First-principles data

Compound  Space group  Functional  Volume [Å³/atom]
ScI2  Fm-3m  PBE  33